When the band of the O-H stretch of weakly hydrogen-bonded OH bonded to Si (the higher in wavenumber of 2 such; 3 modes per cell) at the reacting site before the step O-H* + MoCl5 → O-MoCl4* + HCl on low-cristobalite SiO2(101) (single-silanol coverage: 4.9 nm⁻²) (cell covering 1.6 square nanometres) is calculated with r2SCAN+rVV10 (remark: not checked against measurements), the infrared intensity I⊥ (per cell, field perpendicular to the surface plane) is 13 km/mol.
When an In atom (with a share of the trapped electrons; neighbours O at 2.14, 2.14, 2.22 and 2.52 Å; nearest metal Zn at 2.61 Å; 2.33 Å from the defect) at an O vacancy holding one H (charge -1; as H on metal; the missing O was bonded to 3 In; nearest metals In at 2.1 Å, In at 2.2 Å, In at 2.3 Å, Zn at 3.1 Å and Zn at 3.2 Å) in amorphous In-Zn-O with In:Zn = 1:1 is calculated with r2SCAN ΔSCF (remark: not checked against measurements; a learned potential made the glass; it may ionize in a larger cell; metals trap two of the electrons, and in HSE06 such forms are almost never as stable as charge +1; without the cell's charged background, about 0.2 eV higher per unit of positive charge), the core-electron binding energy shift ΔCEBE of In 3d from the In mean in the defect-free film is -0.51 eV.
We ran r²SCAN on Ba/Nb co-doped orthorhombic Pbcn HfO2 with 6.25% Ba and 12.5% Nb on the cation sites (fully relaxed, single Hf26Nb4Ba2O64 SQS) (remark: not checked against measurements) and found that its min(apc, bpc, cpc) is 4.936 Å, its length of the middle pseudocubic axis is 5.247 Å and its longest pseudocubic lattice parameter is 5.715 Å.
We ran HSE on the (In_Zn–V_O) defect complex in B4 ZnO (net magnetization 0 μB (q = +3), 1 μB (q = +2), metastable geometry for q = +2) (remark: one charge is never the lowest (negative U); the pair isn't bound at some charges) and found that its configuration-coordinate difference ΔQ between the q = +3 and q = +2 equilibrium geometries is 10.54 amu^½ Å and its maximum atomic displacement between charge states +3 and +2 is 0.89 Å.
We ran r²SCAN on interstitial Ni in HfSiO4 in I41/amd (in the lowest form on its migration path) (remark: the supercell may bias an open shell's anisotropy; not checked against measurements) and found that its minimum principal component of the elastic dipole tensor, charge state +2, Fermi level at the valence band maximum (positive for expansion) is 6.6 eV, its middle eigenvalue of the elastic dipole tensor, charge state +2, EF at the valence band maximum (positive for lattice expansion) is 7.8 eV and its most positive principal value of the elastic dipole tensor for charge state +2, Fermi level pinned at the VBM (positive for an expansive defect) is 16.7 eV.
When a free-standing 2.32 nm thick (0001) film of VSi2 in P6222 (11 atomic layers, 300 K, current along [11-20]) is calculated with RPBE on rescaled r2SCAN geometries (remark: not checked against measurements), the ballistic Landauer conductance per unit width at μ − EF = -0.2 eV is 9.66 G₀/nm, the ballistic Landauer conductance per unit width at μ − EF = -0.1 eV is 8.46 G₀/nm, the ballistic Landauer conductance per unit width at μ − EF = +0.1 eV is 9.42 G₀/nm and the ballistic Landauer conductance per unit width at μ − EF = +0.2 eV is 8.56 G₀/nm.
When the aqueous cleavage of the Si-O bond of Si(OSiH3)2F-OSiH3 (a cluster model of SiO2) by water (helped by H3PO4) (3 further explicit waters, etchant at 1 mol/L, associative path) is calculated with PBE0-D3(BJ)/SMD//B3LYP-D4 (remark: this method missed its lab check), the Int3 adduct free energy vs. free reactants (25 °C) is 53.3 kJ mol⁻¹.
When a C atom (in a molecule with no bond to the surface; bonded to 3 H and Ga; C-Ga 1.92 Å) of intact adsorbed GaMe3 on pristine β-Si3N4(10-10) (at a coverage of 0.76/nm²) is calculated with HSE06 ΔSCF on r2SCAN+rVV10 geometries (remark: its lab check passed, but had no case like this; partly dissociated, with a bond stretched by over 18%; at best metastable, as a reacted form is lower; less sure, as electrons probably drifted into a level that the hole pulls down; a charge-transfer final state, so the main line may lie higher), the EB(C 1s) (adsorbate-free surface E_vac = 0, calibrated to one experimental line) is 292.03 eV.
When an In atom (bonded to 6 O; 3.20 Å from the defect) at interstitial H (charge +1; as a hydroxyl; nearest metals In at 2.5 Å, In at 2.5 Å, Ga at 2.5 Å, Ga at 2.5 Å and In at 2.9 Å) in a-InGaZnO (In:Ga:Zn = 2:1:1) is calculated with r²SCAN (remark: such values missed their lab check, which had only other elements; a learned potential made the glass; the sign means little, as η is near 1), the ¹¹⁵In C_Q is 197 MHz and the electric field gradient asymmetry parameter is 0.97.
We ran HSE on Be on Ga's site next to interstitial H in beta-Ga2O3 in C2/m (in its lowest form at each charge) (remark: the supercell may bias an open shell's anisotropy; not checked against measurements) and found that its dΔE_f/dε for (001) in-plane biaxial strain (positive in tension), q = +1, εF = 0 at the VBM is 14 meV/% and its linear coefficient of E_f(ε) for uniaxial stress in the [100] direction, ε > 0 in tension, charge state +1, εF at the VBM is -42 meV/%.
We ran r2SCAN+rVV10 on a slab of hexagonal wurtzite Al0.67Sc0.33N(0001) in contact on both sides with the (0001) surface of short-circuited ruthenium electrodes (8 cation planes thick, ordered alloy with zigzag chains of the rarer cation, hcp Ru strained to fit the film, abrupt single-domain model, with 1/3 N removed for each outermost cation at its top interface, polarized toward the top interface, at the interface that the polarization points away from) (remark: not checked against measurements) and found that its areal density of Al(film)–Ru(electrode) contacts is 13.3 per nm², its shortest Al(film)–Ru(electrode) distance is 2.69 Å and its interatomic distance averaged over Al(film)···Ru(electrode) contacts is 2.91 Å.
When a surface W atom (bonded to 10 W, and to O of the adsorbate; 0.1 Å above the adsorbate-free surface's top heavy atom) beside intact adsorbed H2O2 on pristine W(110) (at a coverage of 0.88/nm²) is calculated with PBEsol ΔSCF on r2SCAN+rVV10 geometries (remark: its lab check passed, but had no case like this; at best metastable, as a reacted form is lower), the BE(W 4f7/2) relative to the Fermi edge with single-line experimental calibration is 31.40 eV and the ΔEB(W 4f7/2) relative to the substrate line is 0.01 eV.
We ran ωB97M-V//ωB97X-D3(BJ) on the homogeneous gas reaction in which Pt(CH3)2(CO)2 oxidatively adds CH4 to afford PtH(CH3)3(CO)2 (remark: this method missed its lab check on activation energies) and found that its H(TS) − H(separated reactants) at 298 K on the singlet (S = 0) surface is 230.4 kJ mol⁻¹.
When the (Si_Y–V_O) defect complex in cubic Y2O3 in Ia-3 (charge +3, C1 symmetry, atom: the defect's Si, with 4 O as neighbours) is calculated with r²SCAN, the largest eigenvalue of the on-site force-constant matrix (all other atoms held fixed) is 38.8 eV/Å², the on-site IFC (intermediate axis, other atoms fixed) is 37.4 eV/Å² and the smallest eigenvalue of the on-site force-constant matrix with all other atoms held fixed is 31.5 eV/Å².
When a Pd_Ti center in tetragonal SrTiO3 in I4/mcm (-1 charge state, S = 1/2, symmetry close to C1) is calculated with PBEsol on HSE06 geometries (remark: some of the distortion may be the host's own), the sum of O atomic spin populations is 0.35 electrons, the sum of Pd atomic spin populations is 0.54 electrons, the sum of Sr atomic spin populations is -0.01 electrons and the sum of Ti atomic spin populations is 0.11 electrons.
When an O atom (bonded to 3 Ga; 3.53 Å from the defect) at an O vacancy holding one H (charge +1; as H on metal; the missing O was bonded to 3 Ga; nearest metals Ga at 1.6 Å, Ga at 2.2 Å, Ga at 2.7 Å, Zn at 3.2 Å and Ga at 3.5 Å) in amorphous Ga-Zn-O with Ga:Zn = 2:1 is calculated with HSE06 on r2SCAN geometries (remark: such values missed their lab check; a learned potential made the glass), the ¹⁷O quadrupole coupling C_Q (eQV_zz/h) is 4.09 MHz.
When antipolar orthorhombic (Pbca) HfO2 doped with 6.25 cat.% Gd, charge-compensated by oxygen vacancies on 1.56% of the O sites (epitaxial constraint: polar phase (001), biaxial strain -1%, orientation of lowest energy for this phase, 1 SQS, Hf30Gd2O63) is calculated with r2SCAN+rVV10 (remark: not checked against measurements), the energy relative to the polar orthorhombic Pca2_1 film is -19.4 meV per formula unit.
We ran RPBE on rescaled rev-vdW-DF2 geometries on F diffusion into the Ni/Si-terminated NiSi(111) surface (b < a < c, 1.3 F/nm², surface to ≤ 2.15 Å subsurface, most stable sites) (remark: not checked against measurements; a whole plane shifted sideways, so it may depend on the slab's size; the saddle leads to a state with a displaced host atom) and found that its zero-point-exclusive overall barrier height is 3.68 eV.
We ran HSE on the (Si_Ga–V_Ga) defect complex in zinc-blende GaP in F-43m (charge 0, spin 1, about Cs symmetry, nucleus: Ga with 4 P at 2.35 to 2.38 Å, 2.35 Å from the atom with the most spin, mean of 2 alike) (remark: the isotropic part lacks core polarization) and found that its ⁶⁹Ga A-tensor eigenvalue of least magnitude is -20.6 MHz, its ⁶⁹Ga principal hyperfine coupling constant (second largest in magnitude) is -25.2 MHz and its largest-magnitude principal value of the ⁶⁹Ga hyperfine tensor is -26.8 MHz.
We ran HSE on interstitial B near the a-Al2O3/a-InGaZn4O7 interface (1.2 Å into the amorphous InGaZn4O7 from interface 1, bonded to 3 O at charge +3, bonded to 3 O at charge +1, Fermi level at the VBM of amorphous InGaZn4O7, against α-rhombohedral B) (remark: one site in one model; not converged with the cell's size; its depth differs with its charge; not checked against measurements) and found that its formation energy of the defect with charge q = +3 is -8.99 eV and its formation energy of the defect with charge q = +2 is -4.09 eV.
When Ta(CH3)3(NH2)Cl2* dissociation into Ta(CH3)3Cl2* + NH2* on the nitrogen-terminated (10-11) surface of ε-TaN is calculated with rev-vdW-DF2 (remark: this method missed its lab check; a bond is so stretched that an adsorbate may be little more than its pieces; a pose with a barely broken bond is lower; the barrier may be too low, as DFT didn't follow the whole path), the forward activation barrier from the adsorbed reactant is 0.11 eV.
When a Zn atom (bonded to 4 O and 1 H; to 5 O without the defect; 1.97 Å from the defect) at an O vacancy holding one H (charge +1; as H on metal; the missing O was bonded to 1 In and 3 Zn; nearest metals Zn at 1.7 Å, In at 1.9 Å, Zn at 2.2 Å, Zn at 2.7 Å and In at 3.3 Å) in amorphous In-Zn-O with In:Zn = 1:2 is calculated with HSE06 on r2SCAN geometries (remark: such values missed their lab check; a learned potential made the glass; the sign means little, as η is near 1), the electric quadrupole interaction constant C_Q(⁶⁷Zn) is 13.1 MHz.
When interstitial H near the interface of amorphous ZrO2 on amorphous Al2O3 (4.2 Å into the amorphous ZrO2 from interface 2, bonded to 1 O at charge +1, bonded to 2 Zr at charge -2) is calculated with TASK (remark: one site in one model; a metastable level in HSE06; the glass itself may hold the carrier; the H stays a proton, with its electrons on the stack's own atoms; the same calculation in HSE06 missed its lab check), the trap energy ET − EV for the +1/0 transition, with respect to the a-ZrO2 valence band is 4.12 eV.
We ran ωB97M-V/SMD//B3LYP-D4 on the aqueous cleavage of the Si-N bond of SiH(OH)2-NHSiH3 (a cluster model of silicon nitride) by H3PO4 with H3O⁺ (3 further explicit waters, etchant at 1 mol/L, its parts already together, associative path) (remark: this method missed its lab check) and found that its ΔG of the reactant complex vs. separated reactants (25 °C) is 19.7 kJ mol⁻¹, its activation free energy ΔG‡ from the isolated reactants to TS1 at 25 °C (H transfer with formation of the Si-O bond) is 20.6 kJ mol⁻¹, its Gibbs free energy change for forming the intermediate adduct from the separated reactants at 25 °C is 2.8 kJ mol⁻¹, its free energy of the second transition state (Si–N bond breaking) relative to the isolated reactants at 25 °C is 12.3 kJ mol⁻¹ and its product-complex free energy at 25 °C, referenced to the free reactants is -48.7 kJ mol⁻¹.